{"compound": "monoclinic NaLi3C2O6", "space_group": "C2/m", "method": "GLLB-SC", "electron band mass [m_0]": 0.83}
{"compound": "NbWVSi6", "space_group": "Fmm2", "method": "revTPSS", "remark": "doubtful: it includes the strain energy of another functional's geometry", "ΔHf [eV per atom]": -0.56}
{"compound": "zinc-blende HgSe", "space_group": "F-43m", "system": "+4.5% biaxial strain in the (001) plane, other dimensions held", "method": "PBEsol", "mean nearest-neighbour (NN) spacing [angstrom]": 2.742, "distance from selenium to the closest atom in its first coordination shell [angstrom]": 2.742, "longest Se–X distance (X = first-shell neighbor) [angstrom]": 2.742}
{"compound": "triclinic CoAg4", "space_group": "P-1", "method": "PBEsol", "ΔHf [eV per atom]": 0.28}
{"compound": "hexagonal Li3P", "space_group": "P63/mmc", "method": "CHGNet 0.3.0 (machine-learned potential)", "remark": "without LO-TO splitting", "top zone-centre optical mode [1/cm]": 433}
{"compound": "trirutile MgTa2O6", "system": "at 4 GPa", "method": "PBEsol", "direction-averaged hole mass mh (harmonic mean) [m_0]": 1.910}
{"compound": "tetragonal CdZnTe2", "space_group": "P-4m2", "system": "-2.4% biaxial strain in the (110) plane", "method": "PBEsol", "electron band mass [m_0]": 0.07}
{"compound": "Mn3InSn", "space_group": "Pnma", "method": "PBE", "max. atomic spin moment ms [μ_B]": 3.000}